DFT results

When an O-O dimer formed by self-trapped holes (peroxide, defect charge +2) in a-InGaZnO4 prepared at a cooling rate of 3 K/ps (on atoms no more than a few Å from an O site at the VB top that originally had one Ga–O bond of 1.80 Å and Zn–O bonds of 1.91 and 1.98 Å) is calculated with HISS (remark: a learned potential made the glass; not checked against measurements, and a related check on crystals missed; one site in one model), the (2+/0) charge transition level below the CBM is 2.33 eV and the (2+/0) charge transition level above the VBM is 1.23 eV.